DFT results

With r2SCAN, we obtain for Cs2YZn3F12 [R-3m] a reflectance (450 nm) of 2 %, a reflectance (550 nm) of 2 %, a reflectance (633 nm) of 3 % and a reflectance (650 nm) of 2 %.
With r2SCAN, we obtain for Sc5Zr3N8 [R-3m] a reflectance (450 nm) of 17 %, a reflectance (550 nm) of 1 %, a reflectance (633 nm) of 67 % and a reflectance (650 nm) of 74 %.
With r2SCAN, we obtain for Ti2TaGe6 [C222] a reflectance (450 nm) of 56 %, a reflectance (550 nm) of 56 %, a reflectance (633 nm) of 56 % and a reflectance (650 nm) of 56 %.
With r2SCAN, we obtain for CoGaAl [Pnma] a reflectance (450 nm) of 35 %, a reflectance (550 nm) of 39 %, a reflectance (633 nm) of 49 % and a reflectance (650 nm) of 50 %.
With r2SCAN, we obtain for HfNbAl4 [F-43m] a reflectance (450 nm) of 53 %, a reflectance (550 nm) of 54 %, a reflectance (633 nm) of 56 % and a reflectance (650 nm) of 55 %.
Calculations on Ge2SbTe4 [C2/m] with r2SCAN+rVV10 yield a reflectance (450 nm) of 61 %, a reflectance (550 nm) of 59 %, a reflectance (633 nm) of 56 % and a reflectance (650 nm) of 56 %.
With r2SCAN, we obtain for Pt8InGa2 [C2/m] a reflectance (450 nm) of 54 %, a reflectance (550 nm) of 59 %, a reflectance (633 nm) of 61 % and a reflectance (650 nm) of 62 %.
With r2SCAN, we obtain for Zr2Au6In [C2/m] a reflectance (450 nm) of 52 %, a reflectance (550 nm) of 55 %, a reflectance (633 nm) of 53 % and a reflectance (650 nm) of 54 %.